PBEsol gives trigonal FH2K3 [P-3m1, trigonal] a shear modulus (Hill average) of 13.45 GPa, a Young's modulus (Hill average) of 33.02 GPa, an elastic constant C11 of 37.66 GPa, an elastic constant C12 of 10.49 GPa and an elastic constant C13 of 12.59 GPa. PBEsol+DMFT predicts that orthorhombic CoMnNi4 [Pmm2, orthorhombic] (at 10 GPa) has a largest lasting moment of a d shell in the paramagnet of 3.147 μB and a largest instantaneous moment of a d shell of 3.408 μB. r2SCAN predicts that tetragonal AlZr2 [I4/mcm, tetragonal] (uniaxially strained by +4.5% along [100]) (remark: without LO-TO splitting) has a highest zone-center phonon frequency of 364 cm⁻¹. MS-B86bl gives hexagonal Cr3N [P6322, hexagonal] a density of states within about 0.2 eV of the Fermi level of 0.917 states/eV per atom.